According to r²SCAN+U, CrAlO4 (space group Cmmm) has an avg. Bader vol. (Al) of 3.2 Å3, an avg. Bader vol. (Cr) of 6.3 Å3 and an avg. Bader vol. (O) of 11.3 Å3.